Simulation summary

Calculations on Ta$_{2}$Ir$_{2}$Au [P4/mbm] with HSE06 yield a density of states within about 0.4 eV of the Fermi level of 0.446 states/eV per atom.